First-principles data

[PBE0-D3(BJ)//ωB97X-D3(BJ)] gas-phase ion-pair formation e⁻ + CoFCl(tmeda) → CoFCl⁻ + tmeda⁺ + e⁻, tmeda: tetramethylethylenediamine (remark: not checked against measurements): thermochemical threshold Eth(0 K) = 6.86 eV
[CCSD(T)//ωB97X-D3(BJ)] ionizing electron–Fe(CO)3(NH3) collision producing Fe(CO)2(NH3) + CO⁺ + 2e in the gas phase (remark: not checked against measurements; some of this molecule's thresholds have a large triples correction; spin-contaminated): thermochemical threshold Eth(0 K) = 15.71 eV
[PBE0-D3(BJ)//ωB97X-D3(BJ)] gas-phase ion-pair formation e⁻ + Ti(C5Me5)H3 → TiH3⁻ + C5Me5⁺ + e⁻ (remark: not checked against measurements): thermochemical threshold Eth(0 K) = 9.35 eV
[PBE0-D3(BJ)//ωB97X-D3(BJ)] gas-phase ion-pair formation e⁻ + SnH2(NMe2) → SnH2⁻ + NMe2⁺ (rearranged) + e⁻ (remark: not checked against measurements): thermochemical threshold Eth(0 K) = 6.25 eV
[B2GP-PLYP-D3(BJ)//ωB97X-D3(BJ)] gas-phase dissociative electron attachment e⁻ + YH(OiPr)2 → YH(OiPr)⁻ + OiPr (remark: not checked against measurements): thermochemical threshold Eth(0 K) = 4.29 eV
[CCSD(T)//ωB97X-D3(BJ)] gas-phase dissociative ionization e⁻ + B(CH2SiMe3)Cl2 → B(CH2SiMe3)Cl + Cl⁺ + 2 e⁻ (remark: not checked against measurements): thermochemical threshold Eth(0 K) = 18.10 eV
[CCSD(T)//ωB97X-D3(BJ)] reaction WF4(NH2)(g) + e⁻ → WF3(NH2)⁺(g) + F⁻(g) + e⁻ (remark: not checked against measurements): thermochemical threshold Eth(0 K) = 9.73 eV
[B2GP-PLYP-D3(BJ)//ωB97X-D3(BJ)] the gas-phase dissociative electron attachment e⁻ + TiCl4(py) → TiCl4⁻ + pyridine, py: pyridine (remark: not checked against measurements): thermochemical threshold Eth(0 K) = -1.91 eV
[CCSD(T)//ωB97X-D3(BJ)] the gas-phase dissociative ionization e⁻ + Mg(NH2)(NEt2) → Mg(NH2)⁺ + NEt2 + 2 e⁻ (remark: not checked against measurements): thermochemical threshold Eth(0 K) = 10.22 eV
[PBE0-D3(BJ)//ωB97X-D3(BJ)] gas-phase ion-pair formation e⁻ + Ti(OMe)4(SMe2) → Ti(OMe)4⁻ + Me2S⁺ + e⁻ (remark: not checked against measurements): thermochemical threshold Eth(0 K) = 8.43 eV
[ωB97M-V//ωB97X-D3(BJ)] the gas-phase dissociative ionization e⁻ + NiCl2(tmeda) → NiCl(tmeda) + Cl⁺ + 2 e⁻, tmeda: tetramethylethylenediamine (remark: not checked against measurements; the double hybrid and the other functionals disagree): thermochemical threshold Eth(0 K) = 16.68 eV
[CCSD(T)//ωB97X-D3(BJ)] gas-phase dissociative electron attachment e⁻ + SeMePh → SePh + CH3⁻ (remark: not checked against measurements): thermochemical threshold Eth(0 K) = 2.47 eV
[B2GP-PLYP-D3(BJ)//ωB97X-D3(BJ)] gas-phase ion-pair formation e⁻ + CrO2(NMe2)2 → CrO(NMe2)2⁺ + O⁻ + e⁻ (remark: not checked against measurements; the double hybrid and the other functionals disagree): thermochemical threshold Eth(0 K) = 13.04 eV
[ωB97M-V//ωB97X-D3(BJ)] gas-phase ion-pair formation e⁻ + Co(vtms)(CO)(NO) → Co(CO)(NO)⁻ + SiMe3(vinyl)⁺ + e⁻, vtms: vinyltrimethylsilane (remark: not checked against measurements; spin-contaminated): thermochemical threshold Eth(0 K) = 9.03 eV
[PBE0-D3(BJ)//ωB97X-D3(BJ)] gas-phase dissociative ionization e⁻ + MnCp(CO)2(NCMe) → MnCp(CO)2 + MeCN⁺ + 2 e⁻, NCMe: acetonitrile (remark: not checked against measurements; the double hybrid and the other functionals disagree; a ground state's spin is unsure): thermochemical threshold Eth(0 K) = 12.86 eV
[CCSD(T)//ωB97X-D3(BJ)] the gas-phase dissociative ionization e⁻ + ZnCl2(NCMe) → ZnCl(NCMe)⁺ + Cl + 2 e⁻, NCMe: acetonitrile (remark: not checked against measurements): thermochemical threshold Eth(0 K) = 10.39 eV
[r2SCAN-D4//ωB97X-D3(BJ)] gas-phase dissociative ionization e⁻ + LaCl2(NHtBu) → LaCl(NHtBu)⁺ + Cl + 2 e⁻ (remark: not checked against measurements): thermochemical threshold Eth(0 K) = 10.37 eV
[ωB97M-V//ωB97X-D3(BJ)] gas-phase dissociative electron attachment e⁻ + ScEt2(NH2) → ScEt2⁻ + NH2 (remark: not checked against measurements): thermochemical threshold Eth(0 K) = 3.71 eV
[B2GP-PLYP-D3(BJ)//ωB97X-D3(BJ)] gas-phase dissociative electron attachment e⁻ + Pt(vtms)(CO)2 → Pt(vtms)(CO)⁻ + CO, vtms: vinyltrimethylsilane (remark: not checked against measurements): thermochemical threshold Eth(0 K) = 0.50 eV
[r2SCAN-D4//ωB97X-D3(BJ)] gas-phase dissociative ionization e⁻ + BMe2(SiMe3) → BMe2 + SiMe3⁺ + 2 e⁻ (remark: not checked against measurements): thermochemical threshold Eth(0 K) = 9.61 eV
[CCSD(T)//ωB97X-D3(BJ)] dissociative electron capture by gaseous HfCl4(CO) to give HfCl3(CO)⁻ and atomic chlorine (remark: not checked against measurements): thermochemical threshold Eth(0 K) = 2.62 eV
[B2GP-PLYP-D3(BJ)//ωB97X-D3(BJ)] gas-phase dissociative electron attachment e⁻ + BH(iPr)2 → B(iPr)2⁻ + H (remark: not checked against measurements): thermochemical threshold Eth(0 K) = 4.19 eV
[CCSD(T)//ωB97X-D3(BJ)] gas-phase ion-pair formation e⁻ + AlCl(NMe2)2 → Al(NMe2)2⁺ + Cl⁻ + e⁻ (remark: not checked against measurements): thermochemical threshold Eth(0 K) = 7.99 eV
[B2GP-PLYP-D3(BJ)//ωB97X-D3(BJ)] gas-phase DEA of WCl5·py with loss of a neutral chlorine atom to give [WCl4·py]⁻, py: pyridine (remark: not checked against measurements): thermochemical threshold Eth(0 K) = 1.04 eV
[ωB97M-V//ωB97X-D3(BJ)] the gas-phase ion-pair formation e⁻ + CoCp(SMe2) → CoCp⁻ + Me2S⁺ + e⁻ (remark: not checked against measurements; a structure keeps a stray imaginary mode): thermochemical threshold Eth(0 K) = 9.26 eV
[B2GP-PLYP-D3(BJ)//ωB97X-D3(BJ)] gas-phase ion-pair formation e⁻ + Y(NEtMe)2(OH) → Y(NEtMe)2⁺ (rearranged) + OH⁻ + e⁻ (remark: not checked against measurements): thermochemical threshold Eth(0 K) = 8.47 eV
[CCSD(T)//ωB97X-D3(BJ)] process e⁻ + Y(NCO)3 → Y(NCO)2 + NCO⁻ (dissociative attachment, gas phase) (remark: not checked against measurements): thermochemical threshold Eth(0 K) = 1.77 eV
[ωB97M-V//ωB97X-D3(BJ)] non-attaching electron-impact ion-pair formation WCl5(py) → WCl5⁻ + pyridine⁺ in the gas phase, py: pyridine (remark: not checked against measurements): thermochemical threshold Eth(0 K) = 6.86 eV
[CCSD(T)//ωB97X-D3(BJ)] gas-phase dissociative electron attachment e⁻ + Te(NH2)(OtBu) → Te(OtBu) + NH2⁻ (remark: not checked against measurements): thermochemical threshold Eth(0 K) = 1.69 eV
[B2GP-PLYP-D3(BJ)//ωB97X-D3(BJ)] the gas-phase dissociative electron attachment e⁻ + NbF4(NEtMe) → NbF4 + NEtMe⁻ (remark: not checked against measurements): thermochemical threshold Eth(0 K) = 2.67 eV
[CCSD(T)//ωB97X-D3(BJ)] gas-phase EI fragmentation pathway Ga(SiCl3)Cl2 + e⁻ → [GaCl2]⁺ + SiCl3 + 2e⁻ (remark: not checked against measurements): thermochemical threshold Eth(0 K) = 11.04 eV
[r2SCAN-D4//ωB97X-D3(BJ)] the gas-phase dissociative ionization e⁻ + RuH(hfac)(CO)2 → Ru(hfac)(CO)2⁺ + H + 2 e⁻, hfac: hexafluoroacetylacetonato (remark: not checked against measurements): thermochemical threshold Eth(0 K) = 11.32 eV